Calculated properties

Within DFT (PBE), Al2AsP (P3m1, no. 156) (+3% biaxial strain in the (10-10) plane) is found to have a V/N of 23.1 Å^3/atom.
FeNiLuO4 (R3m, no. 160) (+1.2% biaxial strain in the (0001) plane) was studied in PET-OMat-S (machine-learned potential), where its strain energy Es equals 2.626 meV per atom and its direction-averaged in-plane stress σip (positive for tension) equals 2.795 GPa.